PET-OMat-S (machine-learned potential) predicts that ordered In0.2Ga0.8P0.4Sb0.6 in R3m has a formation energy of -0.18 eV per atom. revTPSS predicts that Nb2VN3 in P-6m2 has a density of states within about 0.4 eV of the Fermi level of 0.191 states/eV per atom.